crystal & space group & system & theory & remark & result \\
\hline
SrCaSn & P6̄2m, #189 & - & DFT-HSE06 & - & calculated band gap Eg 0.4 eV \\
HfZr₂Fe₇Co₂ & C2, #5 & - & DFT-PBEsol & - & formation enthalpy -0.2 eV atom⁻¹ \\
Hf₂ZrNi₄Sb₄ & I4̄2m, #121 & - & DD-RSH-CAM & - & calculated largest eigenvalue gap in the neighborhood of the Fermi level 0.537 eV; calculated energy gap between occupied and unoccupied states 0.537 eV \\
monoclinic CoGe & - & - & BEEF-vdW & - & formation enthalpy -0.2 eV atom⁻¹ \\
W₂MoSiC₄ & P3m1, #156 & v_C× defect (next to 1 Mo and 3 Si), 32 atoms per supercell & DFT-r2SCAN & - & density of states within about 0.4 eV of the Fermi energy 0.456 states/eV per atom \\
YScCS & R3m, #160 & Zr_Y defect, site fraction 1/13 & TM & doubtful: it includes the strain energy of another functional's geometry & substitution energy -0.6 eV \\
TaNi₆In & P4/mmm, #123 & In_Ta× defect, 32 atoms per supercell & PBEsol+DMFT & - & largest local d moment surviving at long times in the paramagnet 0.105 μ_B; maximum instantaneous local moment of a d shell 1.018 μ_B \\
RhBiSe & P213 & (001) surface, 12.6 Å film & MS1 & - & EA 4.4 eV \\
Ca₄Se₃ & R3̄m, #166 & - & DFT-r2SCAN & - & density of states within about 0.2 eV of the Fermi energy 0.138 states/eV per atom \\
Ge4SiC & I-4m2 & neutral Si interstitial, 30-atom cell, from the pure elements & DFT-r2SCAN & - & E_f -0.1 eV \\
Sc6Sb5Se & C2/m & - & DFT-PBEsol & - & volume 24 Å^3/atom \\
Ga₃BNAs₃ & Cm, #8 & - & PET-OMat-S (machine-learned potential) & - & incompressibility 73 GPa \\
YRh₃Sn₂ & P6mm, #183 & Zn_Sn defect, site fraction 1/12 & r2SCAN+SOC & - & density of states within about 0.4 eV of the Fermi energy 0.366 states/eV per atom \\
EuHgGeSe₄ & Ama2, #40 & Ga_Ge defect, site fraction 1/4 & TASK & - & total spin moment per cell 27 μ_B; maximum local spin moment 6.427 μ_B \\
SnTeS₄ & Pmn2₁, #31 & Ga_Te defect, site fraction 1/4 & HSE06+D3(BJ) & doubtful: it includes the strain energy of another functional's geometry & substitution energy -1.7 eV \\
Sn₃Ge₃Si₄ & Imm2, #44 & - & DFT-PBEsol & doubtful: it relaxed to a cell whose proportions differ from the given one's by over 8% & ΔH_mix relative to Ge₃Si₂ (Imm2) and Sn₃Si₂ (Imm2) 24.34 meV per atom \\
InGa₃N₂Sb₂(010) surface & Cm, #8 & 9.5 Å thick film & DFT-PBEsol & - & EA 4.3 eV \\
Cu₄In₄SeS₇ & Imm2, #44 & - & DFT-HSE06 & - & strong-absorption edge at α = 10 × 10⁴ cm⁻¹ 2.443 eV; reflectivity at 589 nm 23.36 %; optical constant n at 589 nm 2.835; k at 589 nm 0.299; optical constant n at 193 nm 2.491; k at 193 nm 1.495 \\
YScN₂(101̄0) surface & R3̄m, #166 & 3.8 Å thick film & r2SCAN+SOC & - & calculated minimum direct energy gap 2.327 eV \\
NiNbO4 & C2/m & (100) surface, 11.4 Å film & HSE03 & - & calculated band gap Eg 0.0 eV \\
CrPt₅(010) surface & Cmmm, #65 & 17.5 Å thick film & HISS & doubtful & workfunction 5.5 eV \\
Y6Si2SbTe3 & P-1 & neutral Sb-on-Si antisite, 36-atom cell & r2SCAN+SOC & - & density of states within about 0.4 eV of the Fermi energy 0.265 states/eV per atom \\
KLi2NiO2 & I4/mmm & - & DFT-r2SCAN & - & magnetic moment per atom 0.2 μB per atom \\
Au6Ag2Ge & Cmmm & (010) surface, 7.0 Å film & HISS & doubtful: it includes the strain energy of another functional's geometry & E_surf 1.0 J m-2 \\
BaPd₄B(001) surface & Pnma, #62 & 17.9 Å thick film & SevenNet-0 (machine-learned potential) & - & E_surf 0.7 J m-2 \\
ZrTiTa₂Si₈ & Amm2, #38 & Hᵢ× defect, supercell size: 36 atoms, reference: pure elements & SevenNet-l3i5 (machine-learned potential) & - & E_f 0.5 eV \\
zircon GdVO₄ & - & Si_O defect, dopant: Si, 12.5% & DFT-r2SCAN & - & total spin moment per cell 16 μ_B; maximum local spin moment 6.928 μ_B \\
KIrS₂ & P3̄m1, #164 & - & r2SCAN+SOC & - & average electron effective mass 0.48 m_e \\
Au₄Ag & I4/mmm, #139 & In_Ag defect, site fraction 1/5 & DFT-PBEsol & - & density of states within about 0.4 eV of the Fermi energy 0.271 states/eV per atom \\
TiW₂NbO₈ & Imm2, #44 & - & DFT-r2SCAN & - & calculated band gap Eg 0.0 eV \\
NaSmSe₂(112̄0) surface & R3̄m, #166 & 8.4 Å thick film & DFT-PBEsol & - & workfunction 4.6 eV \\
Ca2Bi2O7 & Imma & Ge substituting for Bi (site 2 of 2), 1 in 8 & DFT-r2SCAN & - & total spin moment per cell 1 μ_B; maximum local spin moment 0.190 μ_B \\